| formula | space group | system | theory | remark | result |
|---|---|---|---|---|---|
| TlIn(BO3)2 | No. 155 | - | DFT-r2SCAN | - | volume per atom 11 A^3/atom |
| Ba8Sn3Sb4O24 | Cmmm | (110) surface | DFT-r2SCAN | may be polar | surface energy σ 1.2 J/m^2 |
| iridium indium germanide Ir3In3Ge4 | No. 229 | - | DFT-r2SCAN | - | volume per atom 18 A^3/atom |
| rhenium sulfide selenide (ReSeS) | No. 216 | (100) surface plane | r2SCAN+rVV10 | - | vacuum work function 5.0 eV |